Computed values

- La3Ni2Sn7 (Cmmm): DFT-r2SCAN density 7.57 g cm⁻³, energy relative to competing phases 54 meV atom⁻¹, E_coh 4.27 eV atom⁻¹, electronic density of states at the Fermi level N(EF) 0.36 per eV per atom
- AgHg2InSe4 (I-4): r2SCAN+rVV10 density 6.90 g cm⁻³, energy relative to competing phases 15 meV atom⁻¹, E_coh 2.62 eV atom⁻¹